Within DFT-r2SCAN, a (001)-oriented surface of Ca5Pt2 (space group C2/c, #15) (terminated by a half layer of Ca over Ca and CaPt) is found to have a work function of 2.79 eV.
A (110)-oriented surface of zinc-blende BP (terminated by BP over BP, from the bulk band edges) was studied in DFT-HSE06, where its electron affinity equals 4.03 eV.
Within DFT-r2SCAN, the (110) surface of FeIr7 (space group Fm-3m) (ending in 4 Ir over FeIr3 and, on the other side, ending in FeIr3 over 4 Ir) is found to have a mean surface energy of 2.97 J/m² and a mean tensile surface stress averaged over directions of 3.0 N/m.
Within r²SCAN+rVV10 with HSE06 band edges, In on the Cd site in ordered CdTe0.75Se0.25 (space group Pmm2, #25) (1a position (0, 0, 0), optimal growth conditions for forming this defect) is found to have a formation energy with Fermi level in mid gap of -0.14 eV.
Within DFT-r2SCAN, the (10-11) surface of Sr3EuRhO6 (space group R-3c) (ending in Sr over O, from the bulk band edges) is found to have an electron affinity of 2.74 eV.
Within DFT-r2SCAN, the (103) surface of Ca2TiO4 (space group I4/mmm) (ending in half a plane of O over Ca, from the bulk band edges) is found to have an ionization potential of 6.43 eV.
Within r²SCAN+rVV10, a (21-34)-oriented surface of ordered Sr0.5Ca0.5Te (space group R-3m, #166) (terminated by SrCaTe2 over SrCaTe2) is found to have a tensile surface stress averaged over directions of 0.4 N/m.
Within DFT-r2SCAN, a (111)-oriented surface of NaCl-type DyP (terminated by a half layer of Dy over P) is found to have an outer atoms move out from slab middle (Dy) of -0.40 Å.